Calculated properties

Formula & Space group & Theory & Result \\
\hline
scheelite-type SrMoO4 & I41/a & HSE06 & theoretical band gap 5.25 eV \\
Ba1 La1 N1 O1 & R3m, no. 160 & AM05 & volume 19.6 Å³/atom \\